DFT results

1. amorphous In-Ga-Zn oxide (In:Ga:Zn = 2:1:3), O atom (bonded to 3 In and 1 Zn; 3.31 Å from the defect) at an O vacancy holding one H (charge -1; as H on metal; the missing O was bonded to 1 In and 2 Zn; nearest metals Zn at 1.2 Å, In at 1.8 Å, Zn at 2.0 Å, Zn at 3.2 Å and Zn at 3.3 Å): LAK on r2SCAN geometries (remark: such values missed their lab check; a learned potential made the glass; it may ionize in a larger cell; metals trap two of the electrons, and in HSE06 such forms are almost never as stable as charge +1) electric quadrupole coupling constant C_Q of the O-17 nucleus -3.49 MHz